Calculated properties

With rev-vdW-DF2, we obtain for Al3B5N8 (Pmm2) (at 3 GPa) (remark: doubtful) a directional harmonic mean hole mass ⟨1/mh*⟩⁻¹ of 1.229 m₀. With LDA, we obtain for InSc3O6 (Cm, monoclinic) a directional harmonic mean hole mass ⟨1/mh*⟩⁻¹ of 2.671 m₀. With PBE, we obtain for K6HgTe4 (P63mc, hexagonal) a directional harmonic mean hole mass ⟨1/mh*⟩⁻¹ of 0.771 m₀. Calculations on Mg6Zn2Te7Se (Imm2, orthorhombic) (-2.25% isotropic strain within the (001) plane) with LDA yield a directional harmonic mean hole mass ⟨1/mh*⟩⁻¹ of 0.430 m₀. Calculations on GeSi2N4 (P21/m) (+1.5% biaxial strain in the (001) plane) with GFN1-xTB (tight binding) yield a directional harmonic mean hole mass ⟨1/mh*⟩⁻¹ of 2.087 m₀, an E_strain of 4.938 meV/atom and an average in-plane stress (tensile positive) of 4.412 GPa. Calculations on B12GeC2 (Cm, monoclinic) (uniaxial [001] strain of -1.2%) with GLLB-SC yield a directional harmonic mean hole mass ⟨1/mh*⟩⁻¹ of 0.743 m₀. With RPBE, we obtain for Be3ZnO4 (Amm2, orthorhombic) (+3.6% shear deformation between [001] and [010]) a directional harmonic mean hole mass ⟨1/mh*⟩⁻¹ of 1.353 m₀. With r²SCAN, we obtain for GeMgO2 (P21/m, monoclinic) a directional harmonic mean hole mass ⟨1/mh*⟩⁻¹ of 1.088 m₀ and a highest zone-center phonon frequency of the computed cell of 712.4 1/cm. With r²SCAN, we obtain for BaCaTi2O6 (P4/mmm, tetragonal) (+1% strain along the [110] axis, no transverse cell relaxation) (remark: doubtful) a directional harmonic mean hole mass ⟨1/mh*⟩⁻¹ of 1.221 m₀. Calculations on SnSb2O6 (R3, rhombohedral) (+1.5% strain along the [11-20] axis, no transverse cell relaxation) with PBE+D3(BJ) (remark: doubtful) yield a directional harmonic mean hole mass ⟨1/mh*⟩⁻¹ of 2.533 m₀. With PBEsol, we obtain for a 2D slab of SnGeBi4S8 a directional harmonic mean hole mass ⟨1/mh*⟩⁻¹ of 0.741 m₀. With PBEsol, we obtain for AgMg2GaSe4 (Pmn21, orthorhombic) (+1.2% isotropic strain within the (010) plane) a directional harmonic mean hole mass ⟨1/mh*⟩⁻¹ of 0.422 m₀, an E_strain of 1.570 meV/atom and an average in-plane stress (tensile positive) of 0.874 GPa.